Computed values

At the harmonic transition-state theory on rev-vdW-DF2 level, the elementary step CCHCHCHCCHCHC* + * → CCHCHCHC* + CHCHC* on Rh(111) (remark: this method missed its lab check on barriers) shows a log10 of the forward rate constant in s⁻¹ at 200 °C of 0.3, a log10 of the forward rate constant in s⁻¹ at 300 °C of 2.7, a log10 of the forward rate constant in s⁻¹ at 400 °C of 4.4 and a log10 kb (s⁻¹ per site, unit coverages) at 300 °C of 3.2. At the harmonic transition-state theory on r²SCAN+rVV10//rev-vdW-DF2 level, H2O* → OH* + H* on Ru(0001) precovered with 7.9 O/nm² (1.02 nm² cell) (remark: the same calculation in rev-vdW-DF2 missed its lab check on clean surfaces' barriers) shows a log10 of the forward rate constant in s⁻¹ at 200 °C of 1.6, a log10 of the forward rate constant in s⁻¹ at 300 °C of 3.5, a log10 of the forward rate constant in s⁻¹ at 400 °C of 4.9, a log10 kb (s⁻¹ per site, unit coverages) at 300 °C of 7.0 and a log10 of the reactive sticking probability at 300 °C, assuming no blocking by the layer of -4.6.